DFT results

Task: estimate the HSE06 on r2SCAN geometries result for an In atom (bonded to 6 O; 2.48 Å from the defect) at interstitial H (charge -1; as a hydroxyl; nearest metals Zn at 2.5 Å, In at 2.5 Å, In at 2.7 Å, In at 2.8 Å and In at 3.0 Å) in amorphous multicomponent oxide with In, Ga and Zn cations in a mole ratio of 4:1:1 (remark: such values missed their lab check, which had only other elements; a learned potential made the glass; metals trap two of the electrons, and in HSE06 such forms are almost never as stable as charge +1; includes a lasting rearrangement of the glass).
Answer: ¹¹⁵In quadrupolar coupling constant C_Q -294 MHz

Q: What does r2SCAN give for an In atom (bonded to 6 O at 2.04 to 2.64 Å) in amorphous In-Ga oxide (In:Ga = 3:1) (defect-free, quenched sample 6) (remark: such values missed their lab check, which had only other elements; a learned potential made the glass)?
A: The ¹¹⁵In quadrupolar coupling constant C_Q is 227 MHz and the quadrupolar asymmetry parameter ηQ is 0.42.

Q: What does r2SCAN give for an In atom (bonded to 5 O at 2.06 to 2.30 Å) in amorphous In-Zn oxide (In:Zn = 2:1) (defect-free, quenched sample 8) (remark: such values missed their lab check, which had only other elements; a learned potential made the glass)?
A: The ¹¹⁵In quadrupolar coupling constant C_Q is -131 MHz and the quadrupolar asymmetry parameter ηQ is 0.64.

Q: What does LAK on r2SCAN geometries give for an In atom (bonded to 6 O; 3.87 Å from the defect) at an O vacancy holding one H (charge -1; as H on metal; the missing O was bonded to 2 In and 2 Ga; nearest metals In at 1.6 Å, In at 2.0 Å, Ga at 2.2 Å, Ga at 3.0 Å and Ga at 3.3 Å) in amorphous In-Ga mixed oxide with a molar In-to-Ga ratio of 2:1 (remark: such values missed their lab check, which had only other elements; a learned potential made the glass; it may ionize in a larger cell; metals trap two of the electrons, and in HSE06 such forms are almost never as stable as charge +1; includes a lasting rearrangement of the glass)?
A: The ¹¹⁵In quadrupolar coupling constant C_Q is 216 MHz.

Q: What does HSE06 on r2SCAN geometries give for an In atom (with a share of the trapped electrons; neighbours O at 2.10, 2.15, 2.19, 2.33 and 2.60 Å; nearest metal In at 3.10 Å; 1.85 Å from the defect) at an O vacancy (charge 0; the missing O was bonded to 3 In; nearest metals In at 1.7 Å, In at 1.8 Å, In at 2.1 Å, In at 3.5 Å and In at 3.8 Å) in amorphous In-Zn mixed oxide with a molar In-to-Zn ratio of 5:1 (remark: such values missed their lab check, which had only other elements; a learned potential made the glass; it may ionize in a larger cell)?
A: The ¹¹⁵In quadrupolar coupling constant C_Q is 240 MHz and the quadrupolar asymmetry parameter ηQ is 0.38.

Task: estimate the HSE06 on r2SCAN geometries result for an In atom (bonded to 4 O; 3.36 Å from the defect) at interstitial H (charge +1; as a hydroxyl; nearest metals In at 2.5 Å, In at 2.6 Å, In at 2.6 Å, In at 2.8 Å and In at 3.1 Å) in amorphous In-Ga-Zn oxide (In:Ga:Zn = 10:1:1) (remark: such values missed their lab check, which had only other elements; a learned potential made the glass; includes a lasting rearrangement of the glass).
Answer: ¹¹⁵In quadrupolar coupling constant C_Q 330 MHz

Task: estimate the HSE06 on r2SCAN geometries result for an In atom (bonded to 5 O; 3.94 Å from the defect) at an O vacancy holding two H (charge 0; as two H on metals; the missing O was bonded to 4 In; nearest metals In at 2.1 Å, In at 2.2 Å, In at 2.4 Å, In at 2.9 Å and In at 3.9 Å) in non-crystalline In₂O₃ (remark: such values missed their lab check, which had only other elements; a learned potential made the glass; the sign means little, as η is near 1).
Answer: ¹¹⁵In quadrupolar coupling constant C_Q -172 MHz

Q: What does LAK on r2SCAN geometries give for an In atom (neighbours O at 2.09, 2.13, 2.16 and 2.45 Å; H at 1.74 Å; nearest metal Zn at 3.29 Å; 1.74 Å from the defect) at interstitial H (charge -1; as H on metal; nearest metals In at 1.7 Å, Zn at 2.7 Å, Zn at 2.9 Å, Ga at 3.3 Å and Ga at 3.8 Å) in amorphous In-Ga-Zn oxide (In:Ga:Zn = 2:3:1) (remark: such values missed their lab check, which had only other elements; a learned potential made the glass; usually not the lowest form at this charge; includes a lasting rearrangement of the glass)?
A: The ¹¹⁵In quadrupolar coupling constant C_Q is -379 MHz and the quadrupolar asymmetry parameter ηQ is 0.18.

Q: What does r2SCAN give for an In atom (bonded to 5 O and 1 H; to 6 O without the defect; 1.99 Å from the defect) at an O vacancy holding one H (charge +1; as H on metal; the missing O was bonded to 3 In and 1 Ga; nearest metals In at 2.5 Å, In at 2.5 Å, In at 2.7 Å, Ga at 2.7 Å and In at 3.0 Å) in amorphous In-Ga oxide (In:Ga = 1:1) (remark: such values missed their lab check, which had only other elements; a learned potential made the glass; includes a lasting rearrangement of the glass)?
A: The ¹¹⁵In quadrupolar coupling constant C_Q is -207 MHz and the quadrupolar asymmetry parameter ηQ is 0.18.

Q: What does HSE06 on r2SCAN geometries give for an In atom (bonded to 5 O; 3.26 Å from the defect) at an O vacancy with one H 2.7 Å away (charge -1; as H on metal; the missing O was bonded to 2 In and 1 Ga; the metals nearest to the vacant site are In at 1.5 Å, Ga at 1.7 Å, In at 2.9 Å, Zn at 3.2 Å and In at 3.3 Å) in amorphous In-Ga-Zn oxide (In:Ga:Zn = 3:1:1) (remark: such values missed their lab check, which had only other elements; a learned potential made the glass; metals trap two of the electrons, and in HSE06 such forms are almost never as stable as charge +1; includes a lasting rearrangement of the glass)?
A: The ¹¹⁵In quadrupolar coupling constant C_Q is -228 MHz.

Q: What does r2SCAN give for an In atom (with a share of the trapped electrons; neighbours O at 2.18, 2.20, 2.27 and 2.34 Å; nearest metal Zn at 2.80 Å; 4.44 Å from the defect) at interstitial H (charge -1; as a hydroxyl; nearest metals Zn at 2.3 Å, Zn at 2.3 Å, Zn at 2.5 Å, Zn at 2.6 Å and Zn at 2.8 Å) in amorphous multicomponent oxide with In, Ga and Zn cations in a mole ratio of 2:1:3 (remark: such values missed their lab check, which had only other elements; a learned potential made the glass; metals trap two of the electrons, and in HSE06 such forms are almost never as stable as charge +1; includes a lasting rearrangement of the glass)?
A: The ¹¹⁵In quadrupolar coupling constant C_Q is -201 MHz and the quadrupolar asymmetry parameter ηQ is 0.28.

Task: estimate the HSE06 on r2SCAN geometries result for an In atom (bonded to 6 O; 2.33 Å from the defect) at an O vacancy (charge +2; the missing O was bonded to 4 In; nearest metals In at 2.2 Å, In at 2.3 Å, In at 2.4 Å, In at 2.8 Å and Zn at 3.2 Å) in amorphous In-Zn oxide (In:Zn = 1:1) (remark: such values missed their lab check, which had only other elements; a learned potential made the glass).
Answer: ¹¹⁵In quadrupolar coupling constant C_Q -222 MHz